* hexagonal LaGdCo6B4 [P6/mmm, No. 191]: MACE-MPA-0 (machine-learned potential) elastic stiffness constant C44 107.9 GPa, maximum zone-centre vibrational frequency of the computational cell 674.8 1/cm, ΔH_mix relative to GdCo3B2 (P6/mmm) and LaCo3B2 (P6/mmm) 4.763 meV per atom, Poisson's ratio (Hill) 0.285, isotropic aggregate VP 6.226 km/s, polycrystalline shear wave velocity 3.415 km/s
* tetragonal ZnNiGaAl [P4mm, No. 99]: DFT (PBEsol) elastic stiffness constant C44 68.52 GPa, direction-averaged ωp 6.681 eV, bare in-plane plasma frequency ωp,ab 7.318 eV, c-axis Drude plasma frequency 5.179 eV, product of resistivity and electron mean free path, averaged over directions 9.517 10⁻¹⁶ Ω m², (ρλ)_ab 8.009 10⁻¹⁶ Ω m²